DFT results

| Crystal | Space group | Case | Theory | Remark | Quadrupole coupling eQVzz/h of ⁴³Ca [MHz] | Net spin on the atom (in its Voronoi cell) [electrons] |
|---|---|---|---|---|---|---|
| α-Al2O3 | R-3c | C on Al's site next to Ca on Al's site, charge +1, spin 1/2, about C1 symmetry, nucleus: Ca with 6 O at 2.08 to 2.34 Å, part of the defect, 2.08 Å from the atom with the most spin | r²SCAN on HSE06 geometries | a lower, rearranged state exists | -4.97 | 0.015 |